tungstenite (tungsten disulfide) (P6_3/mmc), Ni dopant on a W site, under the most favourable growth conditions for the dopant, Δμ_Ni = -0.71 eV and Δμ_W = -2.04 eV relative to the elemental phases by r²SCAN+rVV10 with HSE06 band edges (remark: the defect may not keep this charge in a larger cell; an unsure finite-size correction; not checked against measurements) → charge-state -4 formation energy (E_F at the VB maximum) 9.10 eV
sinoite (disilicon dinitride oxide), Mg dopant on a Si site, under the most favourable growth conditions for the dopant, Δμ_Mg = -2.26 eV and Δμ_Si = -1.6 eV relative to the elemental phases by r²SCAN with HSE06 band edges (remark: an unsure finite-size correction; not checked against measurements) → charge-state +4 formation energy (E_F at the VB maximum) 5.08 eV, charge-state -2 formation energy (E_F at the VB maximum) 9.78 eV, defect formation enthalpy with the Fermi energy at midgap 3.16 eV